First-principles data

antiparallel-stacked HfSe₂ bilayer (interlayer sliding, AbC AcB → AbC BaC), out-of-plane pressure of 4 GPa, stacking labeled bottom to top, anions in uppercase by r2SCAN+rVV10 (remark: not checked against measurements) → energy of a shear domain wall (Frenkel-Kontorova model) 1.119 eV/nm, energy of a tensile domain wall (Frenkel-Kontorova model) 1.752 eV/nm, width of a tensile domain wall (Frenkel-Kontorova model) 4.36 nm
alpha-quartz SiO₂, Hg incorporated on the Si sublattice (Hg_Si), ground-state configuration in each charge state by HSEsol (remark: a doubtful state; depends on the cell's size; not checked against measurements) → lowest principal value of the elastic dipole (positive if it expands the crystal) (charge 0) -7.8 eV, middle principal value of the elastic dipole (positive if it expands the crystal) (charge 0) 10.7 eV, highest principal value of the elastic dipole (positive if it expands the crystal) (charge 0) 20.8 eV
hexagonal La2O3 in P-3m1, Sb on La's site, charge -2, on the O site with 4 La at 2.37 to 2.45 Å, atom: O with 5 La at 2.37 to 2.88 Å and 2 O at 2.89 to 3.00 Å, 3.0 Å from the defect by DFT (r2SCAN) → Bader charge of O (ground state) -1.40 e, change in the Bader charge of O (from the perfect crystal) 0.04 e
adsorbed CH₃C(CH)O on Mo(321) by RPBE//rev-vdW-DF2 (remark: the same calculation in rev-vdW-DF2 missed its lab check) → formation energy (against CH4(g), H2O(g) and H2(g)) 2.38 eV
splitting of CH₃NH₂* into CH₃* + NH₂* on the mixed aluminum/nickel-terminated NiAl(110) surface by rev-vdW-DF2 (remark: not checked against measurements) → reaction energy (each species adsorbed separately) 0.37 eV
an isolated pair of neutral Cu and Kr atoms, lowest electronic state found, relative to the separate atoms by scalar-relativistic MP2 (remark: not checked against measurements) → interaction energy (0.8 Å apart) 305.6 eV, interaction energy (0.9 Å apart) 178.9 eV, interaction energy (1 Å apart) 109.2 eV, interaction energy (1.1 Å apart) 68.71 eV, interaction energy (1.2 Å apart) 43.87 eV, interaction energy (1.3 Å apart) 28.08 eV
amorphous oxide with a metal composition of In:Ga:Zn = 4:2:3, H atom (neighbours In at 1.87 Å (which has 5 O), In at 1.93 Å (5 O); nearest O at 2.35 and 2.52 Å) at interstitial H (charge -1; as H on metal; nearest metals In at 1.9 Å, In at 1.9 Å, Ga at 2.8 Å, Ga at 2.9 Å and In at 3.2 Å) by DFT (r2SCAN) (remark: such values missed their lab check, which had only other elements; a learned potential made the glass; usually not the lowest form at this charge) → quadrupole coupling C_Q of ²H 0.072 MHz, field-gradient asymmetry η 0.06
the gas-phase dissociative ionization e⁻ + AlCl2(OiPr) → AlCl(OiPr)⁺ (rearranged) + Cl + 2 e⁻ by r2SCAN-D4//ωB97X-D3(BJ) (remark: not checked against measurements) → thermochemical threshold energy at 0 K 12.06 eV
CoReB in Pnma, No. 62, r²SCAN geometry, b < a < c setting by LAK → ballistic conductance per area (across the (001) plane) 0.500 ×10¹⁵ S/m², ballistic conductance per area (across the (100) plane) 0.375 ×10¹⁵ S/m², ballistic conductance per area (across the (010) plane) 0.740 ×10¹⁵ S/m², ballistic conductance per area (across the (110) plane) 0.667 ×10¹⁵ S/m², ballistic conductance per area (across the (101) plane) 0.434 ×10¹⁵ S/m², ballistic conductance per area (across the (011) plane) 0.692 ×10¹⁵ S/m²
TiCl₄ adsorbate on a fluorinated wurtzite-type ZnO(101̄0) slab, 11.9 F atoms/nm², molecular adsorption, coverage 0.75 nm⁻² by RPA+rSE@PBEsol//r2SCAN+rVV10 (remark: not checked against measurements; partly dissociated, with a bond stretched by over 18%; the surface is metastable, as it has a lower form; at best metastable, as a reacted form is lower in r2SCAN+rVV10; a bond of the surface opens) → adsorption energy (negative if bound) -2.14 eV
Mo(HI)NI2 adsorbed on Mo/N-terminated β-Mo2N(001) by rev-vdW-DF2 (remark: some starts fell apart, so it may be short-lived) → net Bader charge on the adsorbate -1.26 e, work function change on adsorption (one adsorbate per 1.08 nm²) -0.03 eV, highest harmonic wavenumber of the adsorbate 1471 cm-1
amorphous Hf2Si2O5N2, reaction Si-O + H2O → Si-OH + H-O of one molecule with one Si-O bond, at one 1.64 Å bond picked for a low transition state, with the attacked Si bonded to 3 O and 1 N, and the leaving O to 1 Si and 2 Hf at angles of 90° and 138° to the bond by r2SCAN+rVV10 (remark: barely checked against measurements; a learned potential made the glass; other bonds change too; probably about 0.2 eV too low, to judge by coupled cluster on molecules; the search is unsure in glasses with a metal; includes the molecule's move from another atom, where it may react more easily; the attacked bond doesn't fully break) → activation barrier (from the molecule's lowest state beside the bond) 0.68 eV
otherwise H-saturated Ge(110), reaction SnH3* → SnH* + H2(g) (elimination from an adsorbed fragment; the group's H leaves with one of its own H atoms) at two bonded surface atoms (Ge-SnH3 and Ge-H), 1.36 nm² supercell by transition-state theory on RPBE//r2SCAN+rVV10 (remark: not checked against measurements; a higher saddle may lie on the way; the surface rearranged as it relaxed) → log10 of the rate constant of crossing the barrier in s⁻¹ (300 °C) 1.7, log10 of the rate constant of crossing the barrier in s⁻¹ (400 °C) 3.4, log10 of the rate constant of crossing the barrier in s⁻¹ (500 °C) 4.7
shorted FeCAP made of (001)-oriented Pca21 Hf₀.₅Zr₀.₅O₂ and W(110) electrodes, 8-cation-layer monodomain film, cation-ordered, sharp interfaces, bcc W electrodes strained to the film lattice, 1/2 excess O per terminal cation at the top interface, P referenced to cubic fluorite and directed toward the top electrode by r2SCAN+rVV10 (remark: the same calculation in HSE06 missed its lab check) → electron barrier (interface that the polarization points away from) 1.53 eV, electron barrier (interface that the polarization points toward) 1.41 eV, hole barrier (interface that the polarization points away from) 3.08 eV, hole barrier (interface that the polarization points toward) 3.21 eV
a free-standing (100) film of 6 cation layers cut from monoclinic (P21/c) ZrO2, with 2 H2O taken up on each face per 28 Å² cell by HSE06 on r2SCAN+rVV10 geometries (remark: not checked against measurements) → energy relative to the bulk monoclinic (P21/c) phase and free H2O at 0 K -6.4 meV per cation
CHNH₂* → NH₂* + CH* on Si-terminated NbSi₂(101̄2) by harmonic transition-state theory on optB88-vdW//rev-vdW-DF2 (remark: the same calculation in rev-vdW-DF2 missed its lab check on barriers; the surface itself rearranges) → log10 of the forward rate constant in s⁻¹ (200 °C) 3.6, log10 of the forward rate constant in s⁻¹ (300 °C) 5.3, log10 of the forward rate constant in s⁻¹ (400 °C) 6.5
fluorosilicate glass (SiOF) with 7% F (modelled as Si36F8O68), one HF molecule, at one cell's bottleneck, in a ring of 6 Si and 6 O atoms, centred 2.26 Å from the nearest atom of the undisturbed glass, closest contact H to O 1.56 Å, at the transition state by r2SCAN+rVV10 (remark: the glass is a bond-switching model) → harmonic wavenumber of the guest with the glass held still (highest mode) 3470 cm-1, harmonic wavenumber of the guest with the glass held still (2nd highest mode) 820 cm-1, harmonic wavenumber of the guest with the glass held still (3rd highest mode) 680 cm-1, harmonic wavenumber of the guest with the glass held still (4th highest mode) 310 cm-1, harmonic wavenumber of the guest with the glass held still (5th highest mode) 220 cm-1
Re in P6₃/mmc, No. 194, I2-type BSF on (0001), compressed by 3% perpendicular to the plane, with the work term for that constant stress included by PBEsol on r2SCAN geometries (remark: not checked against measurements) → fault energy 243 mJ/m²
dissociation of AsF₃ into AsF₂ and F in the gas phase by ωB97M-V//ωB97X-D3(BJ) (remark: not checked against measurements) → bond dissociation energy at 0 K 4.96 eV
gas-phase reaction AuMe(PMe3) → AuMe + PMe3 by a collision-limit estimate on r2SCAN-D4//PBE0-D3(BJ) (remark: not checked against measurements) → log10 of an upper bound on the high-pressure rate constant in s⁻¹ (200 °C) -4.3, log10 of an upper bound on the high-pressure rate constant in s⁻¹ (300 °C) -0.5, log10 of an upper bound on the high-pressure rate constant in s⁻¹ (400 °C) 2.2
O interstitial in amorphous In-Ga-O (In:Ga = 3:1), site that forms a peroxide in charge state 0, with one O bonded to Ga at 2.04 Å and In at 2.14 Å and the other to In at 2.16, 2.32 and 2.40 Å, EF at the CBM, relative to ½O₂ by HISS (remark: a learned potential made the glass; not checked against measurements, and a related check on crystals missed; a single hole may be bound too weakly; one site in one model) → formation energy (charge -1) 0.51 eV
gaseous AlCl(NEt2), name: chloro(diethylamido)aluminium by ωB97M-V//ωB97X-D3(BJ) → Al 3s share of the extra electron's orbital in the relaxed anion 49 %, Al 3p share of the extra electron's orbital in the relaxed anion 28 %, Cl 3p share of the extra electron's orbital in the relaxed anion 9 %, share of the extra electron's orbital in the relaxed anion that lies outside the free atoms' occupied shells 5 %, root-mean-square radius of the extra electron's orbital in the relaxed anion 2.0 Å
amorphous oxide with a metal composition of In:Ga:Zn = 5:1:3, O atom (bonded to 3 In at 2.11 to 2.21 Å), sample 1, generated by quenching, no defect introduced by HSE06 on r2SCAN geometries (remark: such values missed their lab check; a learned potential made the glass) → quadrupole coupling C_Q of ¹⁷O -3.71 MHz
interstitial O in amorphous In-Ga-Zn oxide (In:Ga:Zn = 5:1:6), at a site where it rests at charge 0 as a peroxide ion, with O bonded to Ga at 1.88 Å, In at 2.37 Å, and O bonded to Zn at 2.01 Å, Zn at 2.12 Å, In at 2.36 Å by HSE06 (relaxed in HSE06) (remark: a learned potential made the glass; not checked against measurements, and a related check on crystals missed; one site in one model; includes a lasting rearrangement of the glass) → effective correlation energy U 0.25 eV
intermediate 2 of the SiH(GeH₃)₂-GeH₃ + OH⁻ reaction in water (Si–Ge scission, cluster model of SiGe), 3 further explicit waters, etchant at 1 mol/L, associative path; at this point: with the bond broken and a new group on the center by B3LYP-D4/C-PCM → Si-Ge distance (bond to the leaving group) 4.140 Å, Si-O distance (new bond) 1.676 Å, angle between the new bond and the bond to the leaving group 48 degrees
Ru(CH₂CHCHCH₂)(CO)₃* + O* → Ru(CO)₃* + CH₂CHCHCH₂O* step on the (0001) surface of Ru by r2SCAN+rVV10//rev-vdW-DF2 (remark: this method puts whole depositions too far uphill) → reaction energy (each species adsorbed separately) 1.01 eV
Si–N bond-breaking step in wet etching of silicon nitride by aqueous F⁻ (Si(OH)-NH at one corner of a Si₄(NH)₆ cage cluster, H at the others), 3 extra explicit H2O, [etchant] = 1 M, associative pathway by PBE0-D3(BJ)/SMD//B3LYP-D4 (remark: this method missed its lab check) → Gibbs energy of the reactant complex relative to the separated reactants (25 °C) 9.5 kJ/mol, Gibbs energy of the first transition state relative to the separated reactants (Si-F forms, 25 °C) 47.6 kJ/mol, Gibbs energy of the first intermediate relative to the separated reactants (adduct, 25 °C) 33.4 kJ/mol, Gibbs energy of the second transition state relative to the separated reactants (H transfer, 25 °C) 46.1 kJ/mol, Gibbs energy of the second intermediate relative to the separated reactants (adduct, 25 °C) 41.1 kJ/mol, Gibbs energy of the third transition state relative to the separated reactants (Si-N breaks, 25 °C) 46.0 kJ/mol
TiZrPb₂O₆ in R3m, No. 160, C incorporated on the Pb sublattice (C_Pb), 3a site, 9-fold coordinated by O, average neighbour distance 2.77 Å, with elemental reservoirs by rev-vdW-DF2 with HSE06 band edges (remark: not checked against measurements) → formation energy with Fermi level in mid gap 2.04 eV, most stable charge with Fermi level in mid gap 2 e
zinc-blende Si₀.₅Ge₀.₅, F–vacancy complex (Fᵢ–V_Ge), an ordered alloy, charge -2, spin 1/2, about Cs symmetry, nucleus: Si with 4 Ge at 2.41 to 2.45 Å, 2.45 Å from the atom with the most spin, mean of 2 alike by r2SCAN on HSE06 geometries (remark: the isotropic part lacks core polarization) → isotropic ²⁹Si hyperfine coupling a -45.5 MHz, axial ²⁹Si hyperfine coupling b (A∥ = a + 2b) -5.89 MHz
the aqueous cleavage of the Si-O bond of Si(OSiH3)(OH)2-OSiH3 (a cluster model of SiO2) by acid hydrolysis with H3O⁺, 3 further explicit waters, etchant at 1 mol/L, associative path by ωB97M-V/SMD//B3LYP-D4 (remark: this method missed its lab check; probably too high, as the hydronium must stay beside the bond) → Gibbs energy barrier at 25 °C (largest rise from the reactants or any minimum reached first) 86.8 kJ/mol, log10 of the Eyring rate per bond in s⁻¹ (25 °C, 1 mol/L of etchant) -2.4, log10 of the second-order Eyring rate constant per bond in L mol⁻¹ s⁻¹ (25 °C, dilute limit) -2.4
cyclo[CCCCHCH] adsorbed on Sc/Si-terminated ScSi(010) (axes c < a < b) by RPBE//rev-vdW-DF2 (remark: the same calculation in rev-vdW-DF2 missed its lab check) → formation energy (against CH4(g) and H2(g)) 7.36 eV
pristine Co(0001), ordered monolayer of the amine C8H19N (R-NH2 → RNH2*, R = octyl), molecules packed at 3.81 per nm², 1 to a cell by rev-vdW-DF2 (remark: not checked against measurements; uncertain by about 0.2 μB) → change in the ferromagnetic slab's spin moment on coating -0.2 μB per molecule